Calculated properties

(101)-oriented alpha-cristobalite SiO2 with a silanol number of 4.9 OH/nm2 (all single silanols), reaction O-SiH2(NMe2)* + H2O → O-SiH2(OH)* + HNMe2 (co-reactant's ligand exchange; following O-H* + SiH2(NMe2)2 → O-SiH2(NMe2)* + HNMe2; the grafted Si is bonded to one O of the surface), 1.63 nm² cell by transition-state theory on HSE06-D3(BJ)//r2SCAN+rVV10 with a CCSD(T) cluster correction (remark: r2SCAN+rVV10 missed its lab check on barriers) -> log10 of the first-order rate constant in s⁻¹ for barrier crossing from the adsorbed state at 300 °C 4.9, log10 of the first-order rate constant in s⁻¹ for barrier crossing from the adsorbed state at 400 °C 5.8